## Pt10SnGe (space group P-1)
r²SCAN results
density: 18.93 g/cm³
mean distance to the nearest neighbour: 2.677 Å
lattice constant a: 4.795 Å
lattice constant b: 6.201 Å
lattice constant c: 6.933 Å
mean distance from the Sn site to its 8 nearest neighbours: 2.784 Å

## VTeSe (space group P2/m)
r2SCAN+D3(BJ) results
density: 6.157 g/cm³
mean distance to the nearest neighbour: 2.567 Å
mean distance from Te to its 3 nearest neighbours: 2.702 Å
mean distance from Se to its 3 nearest neighbours: 2.506 Å

## CsZnAs (space group P-6m2)
r²SCAN results
density: 4.929 g/cm³
mean distance to the nearest neighbour: 2.912 Å
lattice constant a: 4.247 Å
lattice constant c: 5.892 Å
mean distance from the As site to its 3 nearest neighbours: 2.452 Å

## In2S2Se (space group Imm2)
r²SCAN results
density: 4.452 g/cm³
mean distance to the nearest neighbour: 2.516 Å
lattice constant a: 3.981 Å
lattice constant b: 12.35 Å
lattice constant c: 5.653 Å
mean distance from the In site to its 4 nearest neighbours: 2.519 Å